crystal	space group	theory	result
Au<sub>2</sub>ErGa<sub>2</sub>Sr	P-3m1	MACE-MPA-0 (machine-learned potential)	volume 23.2 Å³/atom
As<sub>4</sub>Ga<sub>2</sub>In<sub>3</sub>P	Cm	GGA-PBEsol	volume 25.3 Å³/atom
Au<sub>8</sub>TaW	Cmmm	PET-MAD-S 1.6 (machine-learned potential)	lowest optical phonon at the zone centre (negative if imaginary) 37.87 cm⁻¹
Br<sub>6</sub>MgTh	C2/m	HSE06+D3(BJ)	computed smallest direct gap 4.726 eV; hole mass (harmonic mean over directions) 1.404 m_e; shear modulus (Hill average) 12.48 GPa; Young's modulus (Hill average) 31.30 GPa; Poisson's ratio (Hill average) 0.254